DFT results

Within HISS, H_i defect in amorphous In-Sn oxide, cation ratio In:Sn = 5:1 (structure 6, 155 atoms per cell) (remark: a learned potential made the glass; not checked against measurements) is found to have a (+1/-1) transition level below the conduction band minimum (most stable site for each charge state, hydride only for charge -1) of -1.18 eV and an energy separation EC − ET for the +1/-1 transition between the lowest-energy sites of the two charge states of -1.05 eV.

substrate-free 1L h-BN with one adsorbed Zr atom was studied in r2SCAN+rVV10 (remark: the electrons may not be bound; the conduction band edge is a weakly bound state; such values missed their lab check), where its charge-state transition level (0/-1) under the CBM equals 0.21 eV.

Within HSE06 (relaxed in HSE06), fluorine substituting for oxygen in amorphous InGaZnO4 (O site originally coordinated by Ga (1.82 Å), Zn (2.01 Å) and In (2.11 Å)) (remark: a learned potential made the glass; not checked against measurements; one site in one model; one of its charges may have a lower form; the ion has left its site, so it's more like an interstitial near a neutral vacancy; includes a lasting rearrangement of the glass) is found to have a charge-state transition level (+1/-1) under the CBM of -0.37 eV.